B on Si's site at the Si core of the Frank partial of vacancy type in SiC in P63mc (4H polytype, Burgers vector 1/4[0001], line along ⟨11-20⟩, fault plane (0001), lowest core structure found, one defect per 12.3 Å of line) was studied in r2SCAN (remark: this method missed its lab check in Si), where its binding energy to the dislocation (positive = attractive) at a Fermi level 0.57 eV above the VBM equals 2.57 eV and its binding energy to the dislocation (positive = attractive) at a Fermi level 1.74 eV above the VBM equals 1.08 eV.

Within CCSD(T)//ωB97X-D3(BJ), the gas-phase dissociative ionization e⁻ + IrCp(N2) → IrCp + N2⁺ + 2 e⁻ (remark: not checked against measurements) is found to have a thermochemical onset at 0 K of 17.00 eV.

Within PBEsol, the band of the bend of NH bonded to two Si (mixed with the wag of NH2 bonded to Si; the lower in wavenumber of 2 such; one mode per cell) at the reacting site after the step N-H* + MoCl5 → N-MoCl4* + HCl on (0001) surface of β-Si3N4 bearing 6.0 NH2 and 6.0 NH per square nanometer (1.5 nm² cell) (remark: not checked against measurements; other bonds also changed, which the equation doesn't show; the product may have lower forms; less sure, as it couples to atoms that were held) is found to have an IR intensity per cell with the field normal to the surface of 2.6 km/mol.

An ordered monolayer of the carboxylic acid C12H22O2 (R-COOH → RCOO* + H*, R = undec-10-enyl, H* on a surface anion) on alpha-phase Al2O3 with a clean exposed (0001) plane (3.41 molecules per nm², 2 per cell) was studied in optB88-vdW on rev-vdW-DF2 geometries (remark: this kind of calculation missed its lab check; such changes were mostly too negative), where its work function shift relative to the uncoated surface, from the vacuum potential step in the absence of band bending equals -0.63 eV.

the reaction Al(CH3CH(CH2)CH3)2(hfac)* → Al(CH3CH(CH2)CH3)2* + hfac* on Al/Cu-terminated η2-CuAl(001) (axes b < c < a) (hfac: hexafluoroacetylacetonate) was studied in harmonic transition-state theory on RPBE//rev-vdW-DF2 (remark: only an estimate, as no saddle converged), where its log₁₀ of the forward rate constant k_f (s⁻¹) at 200 °C equals 0.1, its log₁₀ of the forward rate constant k_f (s⁻¹) at 300 °C equals 2.5, its log₁₀ of the forward rate constant k_f (s⁻¹) at 400 °C equals 4.2, its 300 °C reverse rate constant per site at unit coverages, log10(k/s⁻¹) equals 5.2 and its common logarithm of the reaction probability per molecule striking the surface from the gas at 300 °C equals -13.2.

An O atom (bonded to 1 In and 3 Zn; 2.82 Å from the defect) at an O vacancy holding two H (charge 0; as two H on metals; the missing O was bonded to 1 Ga and 3 Zn; nearest metals Ga at 1.6 Å, Zn at 2.1 Å, Zn at 2.2 Å, Zn at 2.7 Å and Zn at 3.4 Å) in amorphous indium gallium zinc oxide with an atomic ratio of In:Ga:Zn = 1:3:6 was studied in r2SCAN (remark: not checked against measurements; a learned potential made the glass; with the core hole its sign may differ), where its initial-state contribution to the O 1s binding energy shift from the average over O atoms in the defect-free film equals -0.04 eV and its defect-induced initial-state shift in the O 1s binding energy of the same atom equals -0.15 eV.

A nearest-neighbor Zr_La–F_O pair in hexagonal La2O3 (charge +1, spin 1/2, on the O site with 6 La at a mean 2.73 Å, about C1 symmetry, nucleus: La with 6 O at 2.32 to 2.66 Å and 1 F at 2.76 Å, 4.08 Å from the atom with the most spin) was studied in HSE06 (remark: hardly checked against measurements for such a metal; the isotropic part lacks core polarization), where its isotropic hyperfine constant a_iso of ¹³⁹La equals 12.5 MHz and its axial component T of the ¹³⁹La A-tensor (A∥ = a_iso + 2T) equals 0.82 MHz.

Within HISS, Cl on O's site in amorphous Ga2O3 (at an O site originally bonded to Ga at 1.86 Å, Ga at 1.94 Å, Ga at 2.05 Å, Ga at 2.08 Å) (remark: a learned potential made the glass; not checked against measurements; one site in one model; includes a lasting rearrangement of the glass; a lower form of another sort isn't counted) is found to have a Fermi level, counted upwards from the conduction band minimum, at which the ion takes two electrons and parts into a neutral O vacancy and a distant ion (charge +1) of -0.82 eV.

Within r²SCAN+rVV10, one Ca atom on free-standing monolayer 1H-MoS2 with Nb in place of one Mo (remark: not checked against measurements) is found to have an activation energy for penetration of the sheet from the site where it lands of 7.91 eV.

wurtzite AlN with Ga on 12.5% of the cation sites and Gd on 12.5% of the cation sites (stress-free, one quasi-random Al36Ga6Gd6N48 cell, uniform polarization reversal through the layered hexagonal structure) was studied in LDA, where its spontaneous polarization P_s (half the switched charge along c) equals 126.7 μC/cm2.

Within r²SCAN+rVV10, monoclinic HfO2:S (P21/c, S on 6.25% of anion sites) (stress-free, Hf32O60S4 cell) (remark: not checked against measurements) is found to have an energy difference from the polar Pca2_1 phase, E − E(Pca2_1) of -65.6 meV per formula unit.

A nearest-neighbor Ti_Hf–Si_Hf pair in zircon-type HfSiO4 (charge -1, spin 1/2, about Cs symmetry, nucleus: O with 1 Si at 1.63 Å, 1 Ti at 1.97 Å and 1 Hf at 2.17 Å, 1.97 Å from the atom with the most spin) was studied in r²SCAN on HSE06 geometries (remark: in a test radical the isotropic part was over 25% off the all-electron value), where its isotropic hyperfine interaction with the oxygen-17 nucleus equals 3.30 MHz and its ¹⁷O dipolar hyperfine coupling T (A∥ = a_iso + 2T) equals -2.00 MHz.

Within HISS, carbon on the oxygen site near the interface of a-HfO2 on a-InGaZnO4 (1.0 Å into the amorphous InGaZnO4 from interface 2) (remark: one site in one model; one charge is only metastable; the glass itself may hold the carrier; the same calculation in HSE06 missed its lab check) is found to have an E(+4/-2) − E_V, with E_V of amorphous InGaZnO4 of 3.89 eV, an E(0/-1) − E_V, with E_V of amorphous InGaZnO4 of 3.88 eV and an E(-1/-2) − E_V, with E_V of amorphous InGaZnO4 of 3.75 eV.

interstitial H in amorphous InGaZnO4 of low density (5.53 g/cm³) (168-atom sample no. 3) was studied in HISS + transition-state theory with r²SCAN prefactors (remark: a learned potential made the glass; the activation energy is too high, to judge by measurements), where its log10 of the pre-exponential factor of the diffusion coefficient in cm²/s, q = +1, from 100 to 400 °C equals -2.7.

An O atom (bonded to 2 In and 2 Ga; 3.96 Å from the defect) at an O vacancy holding one H (charge +1; as H on metal; the missing O was bonded to 2 In and 1 Ga; nearest metals In at 1.9 Å, In at 2.1 Å, Ga at 2.7 Å, Ga at 3.1 Å and Ga at 3.4 Å) in amorphous indium gallium zinc oxide with an atomic ratio of In:Ga:Zn = 3:2:1 was studied in LAK on r²SCAN geometries (remark: such values missed their lab check; a learned potential made the glass), where its ¹⁷O quadrupolar coupling constant C_Q equals -2.11 MHz.

Within HISS, a near-interface Ge dangling-bond defect backed by one Ge and two Si at SiO2 on relaxed Si0.25Ge0.75(001) (0.9 Å into the Si0.25Ge0.75 from interface 1, total charge 0, reaction: Ge• + H2O → Ge-OH + H) (remark: one path at one site in one model; the released atom ends up bonded, not free; the products have a lower arrangement; not checked against measurements) is found to have a final-state energy, E_FS, with the bare neutral dangling bond and H2O in the gas phase as the energy zero of 0.67 eV.

P on O's site in monoclinic HfO2 in P21/c (threefold O site, charge -1, P relaxed off the site, no free-carrier scattering, 1e20 defects/cm³) was studied in PBEsol (partly with r²SCAN force constants) + T-matrix and Boltzmann transport (remark: the same calculation in r2SCAN missed its lab check on dopants that give free carriers; the defect's scattering is probably a little low; the host's anharmonic force constants fit less well than usual), where its average defect scattering rate of 1.5 THz phonons from the force-constant difference alone equals 6.4 ns⁻¹, its average defect scattering rate of 2 THz phonons from the force-constant difference alone equals 39 ns⁻¹, its average defect scattering rate of 3 THz phonons from the force-constant difference alone equals 73 ns⁻¹, its average defect scattering rate of 4 THz phonons from the force-constant difference alone equals 75 ns⁻¹, its average defect scattering rate of 6 THz phonons from the force-constant difference alone equals 120 ns⁻¹ and its average defect scattering rate of 8 THz phonons from the force-constant difference alone equals 130 ns⁻¹.

An O atom (neighbours Ga at 1.86 Å (which has 4 O), Ga at 1.88 Å (4 O), Ga at 1.89 Å (3 O); 3.09 Å from the defect) at an O vacancy with one H 3.6 Å away (charge 0; as H on metal; the missing O was bonded to 3 In and 1 Ga; the metals nearest to the vacant site are Zn at 1.7 Å, Ga at 1.8 Å, In at 2.5 Å, Zn at 2.9 Å and Zn at 3.5 Å) in amorphous In-Ga-Zn oxide (In:Ga:Zn = 3:1:2) was studied in HSE06 on r²SCAN geometries (remark: not checked against measurements; a learned potential made the glass; this form is never the stable one in HSE06), where its Fermi contact coupling A_iso of ¹⁷O equals -65.5 MHz, its smallest-magnitude ¹⁷O A-tensor principal component equals -56.3 MHz, its intermediate-magnitude ¹⁷O A-tensor principal component equals -56.8 MHz and its largest-magnitude ¹⁷O A-tensor principal component equals -83.5 MHz.

The band of the in-plane vibration of H bonded to three Mo (the lower in wavenumber of 2 such; one mode per cell) at the reacting site after the step N2H4 → NHNH2* + H* (N2H4 dissociates at a bond to H) on Mo(110)-(2×1)-O with O in threefold hollows at half-monolayer coverage (1.1 nm² cell) was studied in r²SCAN+rVV10 (remark: the product may have lower forms), where its fraction of the band's vibrational character from the assigned motion equals 78 %.

An Al atom (bonded to 3 N at 1.88 to 1.90 Å; 1.9 Å from the defect's centre; 3.6 Å into the Al0.25Ga0.75N from the interface at the N face (000-1) of GaN) at an N vacancy (charge 0; spin moment 1 μB; 4.1 Å into the Al0.25Ga0.75N from the interface at the N face (000-1) of GaN) in a stack of coherently strained Al0.25Ga0.75N on GaN(0001) was studied in PBEsol ΔSCF on HSE06 geometries (remark: atoms' shifts narrowly missed their lab check; one small model of the interface; the alloy is an ordered stand-in; the mean of any spin-split line; includes a move of the unpaired electrons, which photoemission may not show; the frozen core made Al's shifts 12% off in test molecules), where its Al 2p binding energy minus its average over interior sites of the Al0.25Ga0.75N without the defect equals 0.03 eV.

Within DD-RSH-CAM, Nb on Ge's site in rutile GeO2 in P42/mnm is found to have a distance between Nb and its nearest neighbor O in the +1 charge state of 1.94 Å, a Nb displacement from the ideal lattice site, charge state +1 of 0.00 Å, a distance between Nb and its nearest neighbor O in the 0 charge state of 1.99 Å and a Nb displacement from the ideal lattice site, charge state 0 of 0.00 Å.

Within harmonic transition-state theory on rev-vdW-DF2, the reaction SiH2I2* → SiH2I* + I* on Si-terminated TaSi2(10-12) precovered with 6.5 I per nm² (1.53 nm² cell) (remark: this method missed its lab check on clean surfaces' barriers; the barrier may be far too high, as the path may not begin at the reactant's lowest pose; the layer rearranges into a higher form than its reference, and a lower one may exist; the search may have missed a lower arrangement of the layer; any barrier to entering the layer is left out) is found to have a decadic logarithm of the reactive sticking coefficient at 300 °C in the absence of blocking by the layer of -20.6.

Within binary-encounter-Bethe (BEB) theory on Hartree-Fock orbitals with an ωB97M-V threshold, gaseous CMe (name: methylcarbon) (remark: this method missed its lab check) is found to have a peak total electron-impact ionisation cross-section of 4.96 Å².

The reaction SiH2Cl* + H* → SiH2* + HCl(g) (elimination from an adsorbed fragment; the group's Cl leaves with the other site's H) at the two atoms of one dimer (Ge-SiH2Cl and Ge-H) on otherwise H-covered Ge(001)-2×1 (2.56 nm² cell) was studied in rev-vdW-DF2//r²SCAN+rVV10 (remark: not checked against measurements), where its reaction energy to separated products at the most favourable site found equals 1.85 eV.

Within r2SCAN, an O atom (bonded to 2 In and 2 Zn; 3.64 Å from the defect) at interstitial H (charge +1; as a hydroxyl; nearest metals Ga at 2.5 Å, In at 2.5 Å, Ga at 2.8 Å, Zn at 2.9 Å and In at 2.9 Å) in amorphous indium gallium zinc oxide with an atomic ratio of In:Ga:Zn = 2:1:3 (remark: such values missed their lab check; a learned potential made the glass) is found to have a ¹⁷O quadrupolar coupling constant C_Q of 3.15 MHz and a quadrupole asymmetry parameter η of 0.58.

interstitial oxygen near the interface between HfO2 and Si(001) (0.7 Å into the Si from interface 1, the upper (001) face of Si against HfO2, bonded to 2 Hf + 1 Si at charge 0, bonded to 3 Hf at charge -2) was studied in HISS (remark: one site in one model; shallow levels aren't counted; the defect moves or rebonds away from this site), where its charge state of lowest formation energy over the whole Si band gap equals 0.00 e.

Within HSE06, Mn_Sn in rutile SnO2 (charge -1, spin 2, about C2h symmetry, nucleus: O with 2 Sn at 2.04 Å and 1 Mn at 2.05 Å, 2.05 Å from the atom with the most spin, mean of 2 alike) is found to have a spin-up minus spin-down p occupation in the atom's PAW sphere of 0.002 electrons.

A Zn atom (bonded to 4 O; 3.93 Å from the defect) at an O vacancy holding one H (charge -1; as H on metal; the missing O was bonded to 2 In and 2 Zn; nearest metals In at 1.6 Å, In at 2.0 Å, Zn at 2.1 Å, Zn at 3.2 Å and Zn at 3.5 Å) in amorphous In-Ga-Zn oxide (In:Ga:Zn = 5:1:3) was studied in r2SCAN (remark: not checked against measurements; a learned potential made the glass; metals trap two of the electrons, and in HSE06 such forms are almost never as stable as charge +1; without the cell's charged background, about 0.2 eV higher per unit of positive charge; with the core hole its sign may differ), where its initial-state contribution to the Zn 1s binding energy shift from the average over Zn atoms in the defect-free film equals 0.16 eV and its defect-induced initial-state shift in the Zn 1s binding energy of the same atom equals -0.05 eV.

Within r2SCAN, an O atom (bonded to 4 Zn at 1.95 to 2.03 Å) (the higher in coupling of 2 such) in amorphous oxide of Ga and Zn in the atomic ratio 1:5 (defect-free, quenched sample 7) (remark: such values missed their lab check; a learned potential made the glass) is found to have a ¹⁷O quadrupolar coupling constant C_Q of 2.83 MHz and a quadrupole asymmetry parameter η of 0.47.

Within rev-vdW-DF2, an adsorbed rhodium cluster of 4 atoms on clean monoclinic WO3(001) (lowest form found, unreacted with the surface) (remark: the same calculation in r2SCAN+rVV10 missed its lab check) is found to have an energy gain per atom on clustering of isolated adatoms (positive if clustering is favourable) of 0.61 eV, a per-atom energy with the bulk metal as zero of 2.12 eV, an average energy per atom needed to remove all atoms of the cluster from the surface to vacuum as free atoms of 3.99 eV and an E_2 + E_2 − E_N (adsorbed clusters, N the total number of atoms) of 2.11 eV.

Within rev-vdW-DF2, the decomposition of *HCOOH to *HCO and *OH on CH2CHCH2-modified Rh(211) (CH2CHCH2 coverage 2.8 nm⁻²) (1.07 nm² cell) (remark: not checked against measurements; an adsorbed state may be short-lived) is found to have a reaction energy relative to isolated adsorbed species, without coadsorbate interactions of -0.41 eV.

Within BEEF-vdW on rev-vdW-DF2 geometries, an ordered monolayer of the alkyne C10H18 (R-C≡CH → RCC* + ½ H2, R = octyl) on clean Al(111) single-crystal surface (4.15 molecules per nm², 2 per cell) (remark: not checked against measurements; a thicker slab binds a little more weakly) is found to have a per-molecule reaction energy ΔE_r (from the uncoated surface and gaseous reactant, ΔE_r < 0 favorable) of -0.77 eV.